DFT-r2SCAN gives a neutral S vacancy defect (site 2 of 3) in Pb₂S₃Se₃Sn₄ (space group #156) (36-atom supercell, referenced to the pure elements) (remark: doubtful: it includes the strain energy of another functional's geometry) a defect formation energy of 2.05 eV.

MACE-MPA-0 (machine-learned potential) gives a neutral Rh vacancy defect in Ni₄RhTa (space group #216) (24-atom supercell, referenced to the pure elements) a defect formation energy of 2.30 eV.

r2SCAN+rVV10 gives a neutral O vacancy in BaFeO6I (space group P312) (27-atom cell, from the pure elements) (remark: not the ground state) a defect formation energy of 2.11 eV.

DFT-HSE06 gives a neutral S vacancy in Sc2CS (space group R-3m) (28-atom cell, from the pure elements) (remark: doubtful: it includes the strain energy of another functional's geometry) a defect formation energy of 4.17 eV.

r2SCAN+D3(BJ)-ATM predicts that a neutral Y vacancy (next to 4 Bi and 2 Sb) in Y4SbBi3 (space group P2/c) (32-atom cell, from the pure elements) has a defect formation energy of 4.76 eV.

DFT-PBEsol predicts that a neutral Ga vacancy (next to 8 Ga, 2 Hf and 2 Zr) in HfZrGa6 (space group P4/mmm) (32-atom cell, from the pure elements) (remark: doubtful) has a defect formation energy of 0.50 eV.

DFT-PBEsol gives neutral N in an interstitial position in BLa₂Pd₄Pt₂ (space group #139) (36-atom supercell, referenced to the pure elements) a defect formation energy of 0.16 eV.

DFT-PBEsol gives a neutral Ga vacancy defect (site 2 of 3) in Al₂Ga₃InSb₆ (space group #5) (36-atom supercell, referenced to the pure elements) a defect formation energy of 2.10 eV.

DFT-r2SCAN predicts that neutral antisite Al on the Mg sublattice in AlMgNi₂ (space group #225) (32-atom supercell, referenced to the pure elements) has a defect formation energy of -1.22 eV.

DFT (LDA) predicts that a neutral Ir vacancy defect in AgBa₂CIr (space group #123) (30-atom supercell, referenced to the pure elements) (remark: doubtful: it includes the strain energy of another functional's geometry) has a defect formation energy of 2.78 eV.

DFT-r2SCAN gives a neutral W vacancy (site 1 of 3) in TaW3Mo3N7 (space group Cm) (42-atom cell, from the pure elements) a defect formation energy of -1.94 eV.

BEEF-vdW gives a neutral Si vacancy defect (site 3 of 4) in Ge₂Si (space group #25) (Si-rich case, periodic cell with 48 atoms) (remark: doubtful: it includes the strain energy of another functional's geometry) a defect formation energy of 2.59 eV.